Calculated properties

Within transition-state theory on optB88-vdW//r²SCAN+rVV10 (no better than guessing on published processes), the initial uptake of HfCl4 with no inhibitor on bare Pt(111) vs. a-SiO<sub>2</sub> (4.1 OH/nm²) (precursor at 10 Pa) (remark: r2SCAN+rVV10 missed its lab check on sticking probabilities; first steps on ideal surfaces, not a film's selectivity; one patch of a glass that a learned potential made; the slab has a lower form; this approach missed its lab check on selectivity; uptake on Pt(111) may be too high) is found to have a lg of the substrate-to-substrate uptake rate ratio, Pt(111) divided by SiO<sub>2</sub>, T = 150 °C of -0.3.